Relaxed structures from a DFT study of the etch step (*CH2)SiF(CH3)2 + HF(g) + NH3(g) → *CH3 + NH3(g) + SiF2(CH3)2(g) (HF breaking the last Si-C back bond, with NH3 as the proton's relay) on α-cristobalite SiO2(101) with 4.9 single silanols per nm²

They can include metastable forms, forms that only their symmetry keeps from distorting, and reference structures, such as a clean host or a free molecule. Many lattices were held, and may come from another functional. Learned potentials proposed many of the starting structures, and made any amorphous part.

A slab (3 C, 2 F, 27 H, 1 N, 63 O and 33 Si atoms), relaxed in r2SCAN+rVV10 with the first 40 atoms held:
129
Lattice="12.8567 0 0 -2.0524 12.6918 0 0 0 27.5" pbc="T T F"
H 7.08 2.814 6
H 3.353 5.987 6
H -0.375 9.16 6
H 8.755 12.333 6
H 1.73 0.184 6.474
H 10.859 3.357 6.474
H 7.132 6.53 6.474
H 3.405 9.703 6.474
O 5.86 1.102 7.332
O 2.133 4.275 7.332
O 11.262 7.448 7.332
O 7.535 10.621 7.332
Si 6.589 2.542 7.355
Si 2.862 5.715 7.355
Si -0.866 8.888 7.355
Si 8.264 12.061 7.355
Si 2.254 0.295 7.843
O 9.267 0.518 7.773
Si 11.383 3.467 7.843
O 5.539 3.691 7.773
Si 7.656 6.64 7.843
O 1.812 6.864 7.773
Si 3.929 9.813 7.843
O 10.941 10.037 7.773
O 0 2.816 7.898
O 9.129 5.989 7.898
O 5.402 9.162 7.898
O 1.675 12.335 7.898
Si 5.232 0.017 8.345
O 2.383 1.84 8.29
Si 1.505 3.19 8.345
O 11.512 5.013 8.29
Si 10.634 6.363 8.345
O 7.785 8.186 8.29
Si 6.907 9.536 8.345
O 4.058 11.358 8.29
O 7.806 2.577 8.414
O 4.078 5.75 8.414
O 0.351 8.923 8.414
O 9.481 12.096 8.414
Si 9.108 1.722 8.848
O 10.408 2.68 8.863
Si 5.377 4.888 8.852
O 6.678 5.848 8.866
Si 1.652 8.068 8.861
O 2.958 9.019 8.865
Si 10.776 11.238 8.851
O -0.774 12.189 8.867
O 5.275 0.645 9.828
O 1.529 3.839 9.82
O 10.659 7.01 9.822
O 6.9 10.163 9.832
O 8.939 1.147 10.345
O 5.185 4.282 10.34
O 10.528 10.671 10.343
O 1.473 7.534 10.38
O 0.079 2.168 11.232
O 9.137 5.388 11.217
O 1.741 11.684 11.232
Si 4.592 0.401 11.266
Si 0.858 3.589 11.26
Si 9.962 6.781 11.252
O 5.435 8.564 11.327
Si 6.234 9.977 11.286
O 3.565 1.621 11.549
O -0.163 4.798 11.588
O 8.963 8.007 11.577
O 5.251 11.212 11.61
Si 9.408 1.404 11.873
Si 5.642 4.504 11.878
Si 1.9 7.743 11.934
Si 11.044 10.867 11.865
O -0.347 10.225 12.017
O 10.868 0.781 12.161
O 9.536 2.98 12.21
O 7.121 3.92 12.155
O 5.736 6.082 12.203
O 3.369 7.13 12.22
O -1.678 12.431 12.252
O 5.729 0.441 12.418
Si 12.424 1.131 12.378
O 2.019 3.606 12.388
Si 8.666 4.33 12.358
O 11.109 6.765 12.394
Si 4.93 7.463 12.406
O 2.003 9.296 12.369
O 7.417 9.995 12.394
Si 1.164 10.686 12.381
Si 3.328 2.71 12.724
Si -0.417 5.91 12.74
Si 8.727 9.115 12.735
O 8.332 0.676 12.825
O 4.597 3.716 12.837
O 0.838 6.924 12.846
O 10.008 10.094 12.847
Si 5.036 12.319 12.796
O -0.18 1.818 13.836
O 8.906 5.003 13.826
O 1.299 11.499 13.767
O 5.218 8.015 13.92
O 2.98 1.931 14.111
H 9.823 4.977 14.141
O -0.766 5.163 14.148
H 6.159 8.114 14.14
O 8.341 8.369 14.138
H 3.24 0.996 14.16
H 0.735 1.777 14.156
H -0.419 4.271 14.272
H 8.746 7.509 14.309
H 3.968 10.914 14.417
C 4.895 11.502 14.429
H 5.732 10.79 14.485
H 1.414 10.986 14.623
H 8.479 1.696 15.435
H 5.295 1.534 15.469
H 4.121 8.543 15.494
H 9.421 0.278 15.897
F 1.695 10.233 15.893
Si 4.937 12.513 15.988
C 8.52 0.853 16.131
H 2.607 9.584 16.076
H 4.566 0.104 16.226
C 5.43 0.776 16.248
N 3.666 8.906 16.336
H 4.315 9.537 16.804
H 3.464 8.128 16.954
H 8.624 1.254 17.143
H 5.435 1.29 17.213
F 5.017 11.403 17.181

A slab (3 C, 2 F, 27 H, 1 N, 63 O and 33 Si atoms), relaxed in r2SCAN+rVV10 with the first 40 atoms held:
129
Lattice="12.8567 0 0 -2.0524 12.6918 0 0 0 27.5" pbc="T T F"
H 7.08 2.814 6
H 3.353 5.987 6
H -0.375 9.16 6
H 8.755 12.333 6
H 1.73 0.184 6.474
H 10.859 3.357 6.474
H 7.132 6.53 6.474
H 3.405 9.703 6.474
O 5.86 1.102 7.332
O 2.133 4.275 7.332
O 11.262 7.448 7.332
O 7.535 10.621 7.332
Si 6.589 2.542 7.355
Si 2.862 5.715 7.355
Si -0.866 8.888 7.355
Si 8.264 12.061 7.355
Si 2.254 0.295 7.843
O 9.267 0.518 7.773
Si 11.383 3.467 7.843
O 5.539 3.691 7.773
Si 7.656 6.64 7.843
O 1.812 6.864 7.773
Si 3.929 9.813 7.843
O 10.941 10.037 7.773
O 0 2.816 7.898
O 9.129 5.989 7.898
O 5.402 9.162 7.898
O 1.675 12.335 7.898
Si 5.232 0.017 8.345
O 2.383 1.84 8.29
Si 1.505 3.19 8.345
O 11.512 5.013 8.29
Si 10.634 6.363 8.345
O 7.785 8.186 8.29
Si 6.907 9.536 8.345
O 4.058 11.358 8.29
O 7.806 2.577 8.414
O 4.078 5.75 8.414
O 0.351 8.923 8.414
O 9.481 12.096 8.414
Si 9.107 1.722 8.852
O 10.409 2.679 8.863
Si 5.376 4.888 8.85
O 6.678 5.847 8.867
Si 1.651 8.069 8.854
O 2.959 9.017 8.867
Si 10.775 11.238 8.853
O -0.773 12.188 8.867
O 5.274 0.644 9.827
O 1.538 3.831 9.824
O 10.675 7.003 9.825
O 6.907 10.158 9.834
O 5.166 4.282 10.333
O 10.527 10.67 10.344
O 8.936 1.164 10.355
O 1.458 7.528 10.371
O 0.101 2.143 11.231
O 9.175 5.351 11.204
O 1.762 11.669 11.236
Si 4.611 0.389 11.273
Si 0.88 3.564 11.267
Si 9.988 6.751 11.256
O 5.456 8.547 11.326
Si 6.255 9.962 11.295
O 3.577 1.6 11.57
O -0.142 4.773 11.601
O 8.979 7.965 11.588
O 5.271 11.187 11.634
Si 9.406 1.393 11.889
Si 5.647 4.489 11.865
Si 1.91 7.735 11.91
Si 11.049 10.848 11.867
O -0.335 10.212 11.999
O 10.874 0.772 12.15
O 7.129 3.9 12.095
O 5.752 6.066 12.202
O 3.376 7.11 12.181
O 9.54 2.964 12.26
Si 8.663 4.314 12.348
O -1.678 12.409 12.273
O 5.754 0.429 12.412
Si 12.429 1.114 12.379
O 2.036 3.583 12.398
O 11.138 6.732 12.399
Si 4.939 7.442 12.389
O 2.01 9.278 12.376
O 7.44 9.96 12.399
Si 1.172 10.674 12.378
Si 3.35 2.694 12.741
Si 8.746 9.074 12.746
O 8.346 0.643 12.836
O 4.611 3.71 12.835
Si -0.387 5.885 12.751
O 10.028 10.055 12.848
Si 5.042 12.29 12.827
O 0.867 6.916 12.855
O -0.182 1.817 13.833
O 8.847 5.043 13.8
O 1.285 11.474 13.772
O 5.155 7.983 13.918
O 3.01 1.933 14.139
O 8.382 8.313 14.145
H 3.284 1.004 14.203
H 0.724 1.757 14.171
H 9.702 4.91 14.229
O -0.658 5.159 14.184
H 8.697 7.404 14.237
H 6.077 8.088 14.202
H -0.407 4.229 14.254
H 4.931 10.398 14.324
C 4.844 11.484 14.462
H 8.076 12.077 14.506
H 1.438 10.963 14.618
H 1.885 7.392 14.847
H 3.818 11.651 14.812
H 3.453 7.869 15.048
H 7.983 10.576 15.443
N 2.523 7.88 15.472
C 7.778 11.651 15.468
H 2.124 9.14 15.692
Si 5.992 11.976 15.845
F 1.805 10.169 15.875
F 7.862 0.871 16.055
H 8.416 12.088 16.242
H 2.565 7.355 16.339
H 5.614 10.053 17.336
C 5.463 11.135 17.415
H 4.402 11.309 17.615
H 6.038 11.488 18.275

A slab (3 C, 2 F, 27 H, 1 N, 63 O and 33 Si atoms), relaxed in r2SCAN+rVV10 with the first 40 atoms held:
129
Lattice="12.8567 0 0 -2.0524 12.6918 0 0 0 27.5" pbc="T T F"
H 7.08 2.814 6
H 3.353 5.987 6
H -0.375 9.16 6
H 8.755 12.333 6
H 1.73 0.184 6.474
H 10.859 3.357 6.474
H 7.132 6.53 6.474
H 3.405 9.703 6.474
O 5.86 1.102 7.332
O 2.133 4.275 7.332
O 11.262 7.448 7.332
O 7.535 10.621 7.332
Si 6.589 2.542 7.355
Si 2.862 5.715 7.355
Si -0.866 8.888 7.355
Si 8.264 12.061 7.355
Si 2.254 0.295 7.843
O 9.267 0.518 7.773
Si 11.383 3.467 7.843
O 5.539 3.691 7.773
Si 7.656 6.64 7.843
O 1.812 6.864 7.773
Si 3.929 9.813 7.843
O 10.941 10.037 7.773
O 0 2.816 7.898
O 9.129 5.989 7.898
O 5.402 9.162 7.898
O 1.675 12.335 7.898
Si 5.232 0.017 8.345
O 2.383 1.84 8.29
Si 1.505 3.19 8.345
O 11.512 5.013 8.29
Si 10.634 6.363 8.345
O 7.785 8.186 8.29
Si 6.907 9.536 8.345
O 4.058 11.358 8.29
O 7.806 2.577 8.414
O 4.078 5.75 8.414
O 0.351 8.923 8.414
O 9.481 12.096 8.414
Si 9.109 1.722 8.846
Si 5.375 4.89 8.848
Si 1.654 8.065 8.85
O 10.409 2.68 8.863
O 6.68 5.843 8.867
O 2.951 9.026 8.868
Si 10.779 11.24 8.851
O -0.771 12.19 8.867
O 5.269 0.621 9.847
O 1.534 3.842 9.819
O 10.648 6.991 9.834
O 6.9 10.19 9.818
O 8.94 1.138 10.337
O 5.149 4.281 10.326
O 1.479 7.475 10.346
O 10.574 10.674 10.351
O 0.122 2.15 11.232
Si 4.623 0.386 11.303
Si 0.883 3.577 11.264
O 9.222 5.379 11.339
Si 10.01 6.788 11.303
O 5.484 8.516 11.258
Si 6.27 9.935 11.28
O 1.742 11.681 11.289
O 3.613 1.605 11.632
O -0.149 4.769 11.619
O 9.011 8.001 11.645
O 5.266 11.142 11.671
Si 5.692 4.484 11.838
Si 9.434 1.385 11.858
Si 1.986 7.672 11.871
Si 11.068 10.876 11.878
O 7.152 3.822 11.996
O 10.897 0.748 12.107
O 3.452 7.058 12.121
O -0.324 10.212 12.089
O 9.577 2.95 12.217
O 5.842 6.053 12.177
O 2.085 9.242 12.253
O -1.628 12.435 12.269
Si 12.438 1.12 12.372
O 2.056 3.612 12.378
Si 8.657 4.271 12.379
O 11.211 6.806 12.4
Si 5.008 7.422 12.363
O 7.453 9.945 12.364
Si 1.215 10.594 12.36
O 5.746 0.356 12.469
Si 3.374 2.753 12.75
O 8.349 0.665 12.805
O 4.654 3.736 12.835
Si -0.343 5.906 12.752
O 0.93 6.907 12.832
Si 8.764 9.117 12.807
Si 5.091 12.273 12.832
O 10.057 10.101 12.867
O -0.206 1.822 13.83
O 8.648 4.817 13.901
O 5.235 8.015 13.859
O 1.344 11.182 13.888
H -1.026 8.685 14.037
H 0.701 1.808 14.167
O 3.002 2.068 14.184
O -0.611 5.247 14.211
H 9.382 5.343 14.231
H 6.15 8.019 14.177
O 8.477 8.383 14.208
H -0.476 4.297 14.308
H 2.227 11.108 14.27
H 3.443 1.24 14.398
H 4.759 10.473 14.449
C 5.019 11.537 14.521
F 7.873 11.51 14.632
H 8.952 8.689 15.026
N -0.802 8.782 15.024
H -0.154 9.562 15.1
H 4.232 12.038 15.104
H -0.316 7.937 15.309
H 8.68 1.495 15.451
Si 6.578 11.721 15.565
H 10.861 8.988 15.732
C 8.737 0.749 16.248
F 9.92 9.116 16.197
H 6.559 9.41 16.419
H 9.688 0.891 16.771
C 6.644 10.405 16.866
H 7.931 0.953 16.96
H 7.596 10.44 17.404
H 5.834 10.515 17.594

A slab (1 C, 18 H, 63 O and 32 Si atoms), relaxed in r2SCAN+rVV10 with the first 40 atoms held:
114
Lattice="12.8567 0 0 -2.0524 12.6918 0 0 0 27.5" pbc="T T F"
H 7.08 2.814 6
H 3.353 5.987 6
H -0.375 9.16 6
H 8.755 12.333 6
H 1.73 0.184 6.474
H 10.859 3.357 6.474
H 7.132 6.53 6.474
H 3.405 9.703 6.474
O 5.86 1.102 7.332
O 2.133 4.275 7.332
O 11.262 7.448 7.332
O 7.535 10.621 7.332
Si 6.589 2.542 7.355
Si 2.862 5.715 7.355
Si -0.866 8.888 7.355
Si 8.264 12.061 7.355
Si 2.254 0.295 7.843
O 9.267 0.518 7.773
Si 11.383 3.467 7.843
O 5.539 3.691 7.773
Si 7.656 6.64 7.843
O 1.812 6.864 7.773
Si 3.929 9.813 7.843
O 10.941 10.037 7.773
O 0 2.816 7.898
O 9.129 5.989 7.898
O 5.402 9.162 7.898
O 1.675 12.335 7.898
Si 5.232 0.017 8.345
O 2.383 1.84 8.29
Si 1.505 3.19 8.345
O 11.512 5.013 8.29
Si 10.634 6.363 8.345
O 7.785 8.186 8.29
Si 6.907 9.536 8.345
O 4.058 11.358 8.29
O 7.806 2.577 8.414
O 4.078 5.75 8.414
O 0.351 8.923 8.414
O 9.481 12.096 8.414
Si 10.776 11.238 8.849
Si 9.108 1.721 8.85
O 10.409 2.678 8.864
Si 5.378 4.891 8.853
O 6.68 5.848 8.865
Si 1.65 8.066 8.855
O 2.954 9.02 8.867
O -0.772 12.187 8.869
O 5.262 0.626 9.839
O 1.539 3.835 9.822
O 10.673 7.015 9.818
O 6.903 10.167 9.833
O 8.939 1.151 10.35
O 5.19 4.295 10.344
O 10.531 10.663 10.338
O 1.444 7.507 10.359
O 0.136 2.125 11.227
O 9.188 5.35 11.194
Si 9.988 6.757 11.249
Si 4.621 0.396 11.299
Si 0.88 3.563 11.263
O 5.457 8.538 11.298
Si 6.255 9.949 11.295
O 1.765 11.677 11.308
O 3.596 1.609 11.606
O -0.166 4.746 11.602
O 8.974 7.963 11.586
O 5.27 11.172 11.659
Si 9.429 1.388 11.877
Si 5.675 4.519 11.874
Si 1.92 7.677 11.899
Si 11.046 10.837 11.86
O -0.342 10.182 12.005
O 10.897 0.764 12.129
O 7.15 3.912 12.121
O 3.393 7.065 12.111
O 9.561 2.959 12.234
O 5.786 6.089 12.222
Si 8.693 4.315 12.346
O 2.015 9.233 12.342
O -1.656 12.393 12.269
O 5.767 0.425 12.435
Si 12.451 1.101 12.37
O 2.041 3.602 12.391
O 11.142 6.748 12.384
Si 4.934 7.452 12.39
O 7.441 9.951 12.399
Si 1.173 10.609 12.364
Si 3.364 2.738 12.745
Si -0.4 5.875 12.742
O 8.371 0.648 12.836
O 4.632 3.737 12.837
O 0.873 6.867 12.836
Si 8.746 9.067 12.751
O 10.026 10.057 12.846
Si 5.071 12.296 12.831
O -0.164 1.791 13.829
O 8.915 5.024 13.801
O 1.29 11.35 13.818
O 5.092 8.043 13.891
H 0.754 1.778 14.143
H 9.82 4.976 14.145
O 3.013 2.014 14.166
O -0.76 5.155 14.16
H 8.69 7.401 14.246
H 5.992 8.163 14.221
O 8.421 8.325 14.162
H 3.409 1.146 14.311
H -0.405 4.269 14.307
H 4.089 10.814 14.509
C 4.906 11.54 14.492
H 1.068 10.83 14.595
H 5.826 11.018 14.767
H 4.711 12.305 15.248

A slab (1 C, 18 H, 63 O and 32 Si atoms), relaxed in r2SCAN+rVV10 with the first 40 atoms held:
114
Lattice="12.8567 0 0 -2.0524 12.6918 0 0 0 27.5" pbc="T T F"
H 7.08 2.814 6
H 3.353 5.987 6
H -0.375 9.16 6
H 8.755 12.333 6
H 1.73 0.184 6.474
H 10.859 3.357 6.474
H 7.132 6.53 6.474
H 3.405 9.703 6.474
O 5.86 1.102 7.332
O 2.133 4.275 7.332
O 11.262 7.448 7.332
O 7.535 10.621 7.332
Si 6.589 2.542 7.355
Si 2.862 5.715 7.355
Si -0.866 8.888 7.355
Si 8.264 12.061 7.355
Si 2.254 0.294 7.843
O 9.266 0.518 7.774
Si 11.383 3.467 7.843
O 5.539 3.691 7.774
Si 7.656 6.64 7.843
O 1.812 6.864 7.774
Si 3.929 9.813 7.843
O 10.942 10.037 7.774
O 0 2.816 7.898
O 9.129 5.989 7.898
O 5.402 9.162 7.898
O 1.675 12.335 7.898
Si 5.232 0.017 8.345
O 2.383 1.84 8.29
Si 1.505 3.19 8.345
O 11.512 5.013 8.29
Si 10.634 6.363 8.345
O 7.785 8.186 8.29
Si 6.907 9.536 8.345
O 4.058 11.358 8.29
O 7.806 2.577 8.414
O 4.078 5.75 8.414
O 0.351 8.923 8.414
O 9.48 12.096 8.414
Si 10.776 11.238 8.849
Si 9.109 1.721 8.851
O 10.41 2.678 8.864
Si 5.378 4.891 8.853
O 6.679 5.848 8.865
Si 1.649 8.065 8.855
O 2.954 9.02 8.867
O -0.772 12.187 8.869
O 5.264 0.626 9.839
O 1.54 3.834 9.823
O 10.673 7.015 9.818
O 6.904 10.167 9.833
O 8.939 1.152 10.35
O 5.19 4.298 10.345
O 10.531 10.664 10.339
O 1.442 7.506 10.359
O 0.127 2.13 11.228
O 9.186 5.354 11.197
Si 9.988 6.76 11.249
Si 4.619 0.397 11.297
Si 0.88 3.565 11.264
O 5.458 8.539 11.298
Si 6.255 9.95 11.295
O 1.76 11.68 11.303
O 3.596 1.613 11.603
O -0.161 4.752 11.601
O 8.976 7.968 11.586
O 5.271 11.174 11.658
Si 9.426 1.39 11.877
Si 5.674 4.521 11.877
Si 1.919 7.68 11.898
Si 11.044 10.84 11.861
O -0.345 10.185 12.01
O 10.893 0.763 12.132
O 7.15 3.914 12.123
O 3.392 7.066 12.108
O 9.561 2.962 12.231
O 5.785 6.091 12.225
Si 8.693 4.317 12.348
O 2.015 9.237 12.335
O -1.657 12.398 12.266
O 5.762 0.421 12.437
Si 12.447 1.104 12.37
O 2.038 3.598 12.395
O 11.143 6.75 12.384
Si 4.933 7.454 12.39
O 7.44 9.952 12.401
Si 1.171 10.612 12.361
Si 3.364 2.737 12.746
Si -0.399 5.879 12.743
O 8.365 0.654 12.836
O 4.63 3.739 12.837
O 0.873 6.874 12.839
Si 8.746 9.07 12.752
O 10.023 10.064 12.848
Si 5.07 12.297 12.831
O -0.168 1.792 13.831
O 8.916 5.023 13.804
O 1.293 11.354 13.814
O 5.085 8.047 13.891
H 0.748 1.772 14.149
H 9.822 4.978 14.146
O 3.017 2.009 14.165
O -0.758 5.155 14.159
H 8.688 7.403 14.247
H 5.983 8.176 14.223
O 8.422 8.327 14.163
H 3.418 1.143 14.31
H -0.407 4.268 14.302
H 4.134 10.774 14.503
C 4.911 11.543 14.494
H 1.04 10.846 14.589
H 5.853 11.074 14.791
H 4.662 12.302 15.24

A free molecule (2 C, 2 F, 6 H and 1 Si atoms), relaxed in r2SCAN+rVV10:
11
pbc="F F F"
Si -0.44 -0.464 0.095
C -0.225 0.933 1.274
H -0.916 0.839 2.115
H 0.792 0.958 1.673
H -0.417 1.891 0.784
C 0.673 -0.46 -1.37
H 1.721 -0.514 -1.066
H 0.464 -1.318 -2.014
H 0.539 0.448 -1.963
F -1.953 -0.475 -0.411
F -0.238 -1.836 0.884

A slab (3 C, 2 F, 27 H, 1 N, 63 O and 33 Si atoms), relaxed in r2SCAN+rVV10 with the first 40 atoms held:
129
Lattice="12.8567 0 0 -2.0524 12.6918 0 0 0 27.5" pbc="T T F"
H 7.08 2.814 6
H 3.353 5.987 6
H -0.375 9.16 6
H 8.755 12.333 6
H 1.73 0.184 6.474
H 10.859 3.357 6.474
H 7.132 6.53 6.474
H 3.405 9.703 6.474
O 5.86 1.102 7.332
O 2.133 4.275 7.332
O 11.262 7.448 7.332
O 7.535 10.621 7.332
Si 6.589 2.542 7.355
Si 2.862 5.715 7.355
Si -0.866 8.888 7.355
Si 8.264 12.061 7.355
Si 2.254 0.295 7.843
O 9.267 0.518 7.773
Si 11.383 3.467 7.843
O 5.539 3.691 7.773
Si 7.656 6.64 7.843
O 1.812 6.864 7.773
Si 3.929 9.813 7.843
O 10.941 10.037 7.773
O 0 2.816 7.898
O 9.129 5.989 7.898
O 5.402 9.162 7.898
O 1.675 12.335 7.898
Si 5.232 0.017 8.345
O 2.383 1.84 8.29
Si 1.505 3.19 8.345
O 11.512 5.013 8.29
Si 10.634 6.363 8.345
O 7.785 8.186 8.29
Si 6.907 9.536 8.345
O 4.058 11.358 8.29
O 7.806 2.577 8.414
O 4.078 5.75 8.414
O 0.351 8.923 8.414
O 9.481 12.096 8.414
Si 9.111 1.722 8.848
O 10.408 2.682 8.863
Si 5.378 4.89 8.855
O 6.679 5.849 8.864
Si 1.65 8.063 8.853
O 2.952 9.022 8.867
Si 10.777 11.238 8.851
O -0.772 12.188 8.868
O 5.202 0.621 9.847
O 1.534 3.871 9.799
O 10.669 7.022 9.816
O 6.925 10.168 9.829
O 5.205 4.295 10.349
O 1.459 7.468 10.343
O 10.539 10.673 10.345
O 8.967 1.149 10.351
O 0.183 2.156 11.232
Si 0.889 3.615 11.247
O 9.177 5.389 11.218
Si 4.617 0.46 11.345
Si 9.989 6.79 11.253
O 5.439 8.586 11.309
Si 6.261 9.981 11.285
O 1.767 11.747 11.474
O -0.189 4.775 11.576
O 8.985 8.008 11.588
O 5.292 11.231 11.599
O 3.614 1.681 11.689
Si 9.479 1.408 11.866
Si 5.691 4.546 11.877
Si 1.938 7.671 11.878
Si 11.076 10.856 11.862
O -0.323 10.187 11.997
O 10.949 0.804 12.144
O 7.16 3.926 12.144
O 3.412 7.06 12.12
O 9.578 2.982 12.212
O 5.828 6.126 12.176
O 2.063 3.722 12.344
O 2.048 9.232 12.259
O -1.614 12.415 12.259
O 5.842 0.526 12.399
Si 12.511 1.131 12.379
Si 8.704 4.331 12.355
O 11.143 6.78 12.389
Si 4.95 7.467 12.381
O 7.437 9.989 12.402
Si 1.183 10.585 12.441
Si -0.398 5.898 12.727
Si 8.753 9.116 12.747
O 8.44 0.649 12.839
Si 3.349 2.843 12.798
O 0.884 6.879 12.826
Si 5.103 12.34 12.779
O 4.644 3.816 12.87
O 10.031 10.104 12.85
O -0.09 1.817 13.836
O 8.945 5.001 13.826
O 5.145 8.029 13.896
O 1.26 10.981 14.005
H 0.843 1.868 14.115
H 9.865 4.977 14.134
O -0.756 5.167 14.142
O 2.879 2.246 14.22
H 6.062 8.082 14.198
O 8.411 8.375 14.161
H -0.376 4.291 14.289
H 8.753 7.48 14.277
H 1.43 11.892 14.343
H 5.253 10.527 14.394
C 4.88 11.558 14.426
H 3.796 11.51 14.576
H 3.388 1.554 14.714
H 7.988 12.581 15.006
H 7.65 2.102 15.07
F 4.011 0.31 15.409
Si 5.682 12.458 15.836
C 7.253 1.549 15.926
H 6.163 1.649 15.911
H 7.73 11.082 15.905
C 7.507 12.153 15.891
H 2.197 10.275 15.994
H 2.149 11.974 16.209
N 2.363 10.978 16.715
H 7.633 2.021 16.836
H 7.963 12.609 16.774
H 3.342 10.969 17.013
F 5.054 11.75 17.184
H 1.749 10.807 17.504

A slab (3 C, 2 F, 27 H, 1 N, 63 O and 33 Si atoms), relaxed in r2SCAN+rVV10 with the first 40 atoms held:
129
Lattice="12.8567 0 0 -2.0524 12.6918 0 0 0 27.5" pbc="T T F"
H 7.08 2.814 6
H 3.353 5.987 6
H -0.375 9.16 6
H 8.755 12.333 6
H 1.73 0.184 6.474
H 10.859 3.357 6.474
H 7.132 6.53 6.474
H 3.405 9.703 6.474
O 5.86 1.102 7.332
O 2.133 4.275 7.332
O 11.262 7.448 7.332
O 7.535 10.621 7.332
Si 6.589 2.542 7.355
Si 2.862 5.715 7.355
Si -0.866 8.888 7.355
Si 8.264 12.061 7.355
Si 2.254 0.295 7.843
O 9.267 0.518 7.773
Si 11.383 3.467 7.843
O 5.539 3.691 7.773
Si 7.656 6.64 7.843
O 1.812 6.864 7.773
Si 3.929 9.813 7.843
O 10.941 10.037 7.773
O 0 2.816 7.898
O 9.129 5.989 7.898
O 5.402 9.162 7.898
O 1.675 12.335 7.898
Si 5.232 0.017 8.345
O 2.383 1.84 8.29
Si 1.505 3.19 8.345
O 11.512 5.013 8.29
Si 10.634 6.363 8.345
O 7.785 8.186 8.29
Si 6.907 9.536 8.345
O 4.058 11.358 8.29
O 7.806 2.577 8.414
O 4.078 5.75 8.414
O 0.351 8.923 8.414
O 9.481 12.096 8.414
Si 9.109 1.722 8.848
Si 5.378 4.895 8.85
Si 1.651 8.063 8.833
O 10.409 2.68 8.863
O 6.681 5.848 8.864
O 2.951 9.021 8.866
Si 10.779 11.236 8.856
O -0.774 12.192 8.865
O 1.518 3.839 9.827
O 10.674 7.008 9.823
O 6.912 10.181 9.824
O 5.241 0.61 9.851
O 8.936 1.156 10.346
O 1.464 7.387 10.285
O 5.182 4.335 10.354
O 10.585 10.655 10.351
Si 4.631 0.47 11.339
O 0.15 2.186 11.314
Si 0.887 3.622 11.293
O 9.162 5.42 11.262
Si 9.998 6.804 11.267
O 5.45 8.599 11.313
Si 6.264 10 11.289
O 1.682 11.825 11.456
O 3.687 1.757 11.621
O -0.147 4.819 11.642
O 9.015 8.039 11.587
O 5.289 11.237 11.63
Si 1.99 7.698 11.776
Si 9.446 1.409 11.863
Si 5.714 4.588 11.862
Si -1.747 10.854 11.875
O 2.14 9.282 11.969
O 10.909 0.769 12.095
O 7.158 3.909 12.079
O 3.432 7.023 12.064
O -0.287 10.202 12.068
O 9.576 2.982 12.212
O 5.878 6.161 12.2
O -1.619 12.424 12.236
Si 12.455 1.105 12.396
O 2.073 3.703 12.399
Si 8.696 4.323 12.364
O 11.155 6.78 12.403
Si 4.961 7.484 12.381
O 7.454 10.003 12.388
Si 1.258 10.573 12.39
O 5.802 0.484 12.453
Si -0.336 5.994 12.743
O 8.398 0.68 12.839
Si 3.408 2.864 12.76
O 0.924 7.007 12.783
Si 8.772 9.139 12.754
Si 5.096 12.332 12.832
O 4.644 3.907 12.878
O 10.062 10.105 12.862
O -0.246 1.709 13.896
O 8.973 4.893 13.861
O 5.129 8.018 13.899
O 1.54 10.889 13.95
H 8.762 5.815 14.054
H 0.653 1.782 14.24
O 3.066 2.194 14.206
H 2.826 5.826 14.244
O 8.501 8.373 14.17
O -0.359 5.406 14.265
H 4.295 8.377 14.321
H 7.569 8.347 14.425
H 1.953 10.127 14.416
H 5.314 10.498 14.384
H 11.781 4.805 14.497
C 4.959 11.533 14.478
H 3.675 1.534 14.552
H 3.898 11.46 14.744
H 10.097 0.122 14.787
F 2.838 8.657 14.86
H 2.557 7.388 15.012
H 1.42 5.99 15.077
N 2.412 6.245 15.076
H 8.07 11.209 15.525
C 7.728 12.241 15.662
H 2.87 5.862 15.897
Si 5.891 12.297 15.898
F 7.48 1.148 15.99
H 8.247 12.645 16.536
H 5.677 10.419 17.472
C 5.394 11.476 17.488
H 4.312 11.524 17.64
H 5.881 11.938 18.352
